Simulation summary

According to DFT (r2SCAN), Zn2SnO4 (P4122) with Cl on 6.25% of the O sites (3.1×10²¹ cm⁻³) (periodic array of neutral dopants, site beside 3 Zn and 1 Sn, at the undoped r2SCAN lattice, no spin-orbit coupling) (remark: the same calculation in HSE06 missed its lab check) has a computed change in the band gap on doping (between the host-like band edges) of 0.047 eV.
At the TASK on r2SCAN geometries level, InGaZnO4 (space group R3m) with 4% Sn substitution on the Zn sublattice (4.9×10²⁰ cm⁻³) (crystalline, separate Ga and Zn layers, periodic dopants (q = 0), undoped r2SCAN cell, w/o SOC) (remark: the same calculation in HSE06 missed its lab check) shows a computed change in the band gap on doping (between the host-like band edges) of -0.125 eV.
At the LAK on r2SCAN geometries level, 3C-SiC (space group F-43m) doped with 1.5×10²¹ cm⁻³ S occupying 3.12% of the C sites (periodically repeated neutral dopants, lattice constants fixed at the undoped r2SCAN values, no SOC) (remark: the same calculation in HSE06 missed its lab check) shows a computed change in the band gap on doping (between the host-like band edges) of -0.147 eV.
According to TASK on r2SCAN geometries, GaN (hexagonal, P63mc) with 2.78% Sb occupancy on the N site (1.2×10²¹ cm⁻³) (periodically repeated neutral dopants, lattice constants fixed at the undoped r2SCAN values, no SOC) (remark: the same calculation in HSE06 missed its lab check; other states lie between the host-like edges) has a computed change in the band gap on doping (between the host-like band edges) of 0.182 eV.
At the TASK on r2SCAN geometries level, InAlP2 (P-4m2) with S replacing 3.12% of the P atoms, i.e. 6.8×10²⁰ S atoms per cm³ (chemically ordered alloy, periodic neutral impurities, r2SCAN lattice of the undoped host, spin-orbit coupling neglected) (remark: the same calculation in HSE06 missed its lab check; the band edge that is followed isn't the host's outermost in this method) shows a computed change in the band gap on doping (between the host-like band edges) of -0.001 eV.
At the DFT (r2SCAN) level, InAlP2 (P-4m2) with Si replacing 1.56% of the P atoms, i.e. 3.4×10²⁰ Si atoms per cm³ (chemically ordered alloy, periodic neutral impurities, r2SCAN lattice of the undoped host, spin-orbit coupling neglected) (remark: not checked against measurements; other states lie between the host-like edges) shows a computed change in the band gap on doping (between the host-like band edges) of -0.027 eV.
According to TASK on r2SCAN geometries, InGaZnO4 (space group R3m) with 1.56% I substitution on the O sublattice (7.7×10²⁰ cm⁻³) (Ga and Zn on distinct layers, neutral supercell dopants, site coordinated by 1 Ga + 3 Zn, host r2SCAN lattice constants, SOC neglected) (remark: the same calculation in HSE06 missed its lab check) has a computed change in the band gap on doping (between the host-like band edges) of -0.012 eV.
At the DFT (r2SCAN) level, AlAs (F-43m) with Ge on 6.25% of the Al sites (1.4×10²¹ cm⁻³) (periodic array of neutral dopants, at the undoped r2SCAN lattice, no spin-orbit coupling) (remark: not checked against measurements; its carriers are neither clearly free nor bound) shows a computed change in the band gap on doping (between the host-like band edges) of -0.009 eV.
According to LAK on r2SCAN geometries, GaN (hexagonal, P63mc) with 6.25% Hf occupancy on the Ga site (2.7×10²¹ cm⁻³) (periodically repeated neutral dopants, lattice constants fixed at the undoped r2SCAN values, no SOC) (remark: the same calculation in HSE06 missed its lab check) has a computed change in the band gap on doping (between the host-like band edges) of 0.045 eV.
According to LAK on r2SCAN geometries, hexagonal wurtzite CdS (P6₃mc) containing 2.8×10²⁰ I per cm³ on S sites, 1.39% of them (neutral dopant repeated periodically, cell clamped at the dopant-free r2SCAN+rVV10 lattice, SO coupling ignored) (remark: the same calculation in HSE06 missed its lab check) has a computed change in the band gap on doping (between the host-like band edges) of 0.006 eV.
According to HSE06 on r2SCAN+rVV10 geometries, 2H-phase MoSe2 (P63/mmc) with 2.08% P-for-Se substitution (dopant concentration 6.7×10²⁰ cm⁻³) (periodically doped bulk layered solid, neutral dopants, cell held at the pristine r2SCAN+rVV10 size and shape, no spin-orbit interaction) (remark: this method missed its lab check) has a computed change in the band gap on doping (between the host-like band edges) of -0.162 eV.
At the DFT (r2SCAN) level, InGaZnO4 (space group R3m) with 4% Zr substitution on the In sublattice (4.9×10²⁰ cm⁻³) (crystalline, separate Ga and Zn layers, periodic dopants (q = 0), undoped r2SCAN cell, w/o SOC) (remark: the same calculation in HSE06 missed its lab check) shows a computed change in the band gap on doping (between the host-like band edges) of 0.027 eV.
According to HSE06 on r2SCAN geometries, cubic BN (F-43m) with Se on 6.25% of the N sites (5.3×10²¹ cm⁻³) (periodic array of neutral dopants, at the undoped r2SCAN lattice, no spin-orbit coupling) (remark: this method missed its lab check) has a computed change in the band gap on doping (between the host-like band edges) of -0.883 eV.
At the LAK on r2SCAN geometries level, GaAlAs2 (P-4m2) with Si on 1.56% of the As sites (3.4×10²⁰ cm⁻³) (ordered alloy, periodic array of neutral dopants, at the undoped r2SCAN lattice, no spin-orbit coupling) (remark: the same calculation in HSE06 missed its lab check) shows a computed change in the band gap on doping (between the host-like band edges) of -0.060 eV.
At the DFT (r2SCAN) level, R3m-phase InGaZnO4 doped on the In site at La/(La + In) = 11.1 at.% (1.4×10²¹ La atoms/cm³) (crystalline, separate Ga and Zn layers, periodic dopants (q = 0), undoped r2SCAN cell, w/o SOC) (remark: the same calculation in HSE06 missed its lab check) shows a computed change in the band gap on doping (between the host-like band edges) of 0.159 eV.
At the LAK on r2SCAN geometries level, Be-doped Ge (Fd-3m, 6.8×10²⁰ cm⁻³, 1.56 at.% substitutional Be) (neutral dopants arranged periodically, fixed undoped r2SCAN cell, without spin-orbit interaction, E_c evaluated at L) (remark: the same calculation in HSE06 missed its lab check) shows a computed change in the band gap on doping (between the host-like band edges) of -0.059 eV.